a-InGaZnO₄ obtained at a quenching rate of 270 K ps⁻¹, O atom (of a hydroxyl; neighbours Ga at 1.87 Å (which has 4 O), In at 2.26 Å (6 O); H at 0.983 Å; 0.98 Å from the defect) at interstitial H (charge +1; as a hydroxyl; nearest metals Ga at 2.4 Å, Ga at 2.6 Å, In at 2.7 Å, In at 2.8 Å and Ga at 2.9 Å) / LAK on r²SCAN geometries (remark: such values missed their lab check; a learned potential made the glass; the sign means little, as η is near 1) / ¹⁷O C_Q: 5.54 MHz / asymmetry parameter η of the electric field gradient tensor: 0.94